r2SCAN meta-GGA run on SnScY (Pnma, #62) finished: magnetic moment per atom = 0.61 μB/atom